A Mg-on-Ga substitution paired with a Mg-on-Ga substitution in wurtzite GaN (P6<sub>3</sub>mc) (charge -1, spin 1/2, about Cs symmetry, nucleus: Ga with 4 N at 1.91 to 1.96 Å, 3.7 Å from the atom with the most spin, mean of 2 alike) was studied in DD-PBE0 on HSE06 geometries (remark: the isotropic part lacks core polarization), where its isotropic ⁶⁹Ga hyperfine coupling a equals -8.56 MHz and its axial ⁶⁹Ga hyperfine coupling b (A∥ = a + 2b) equals 0.28 MHz.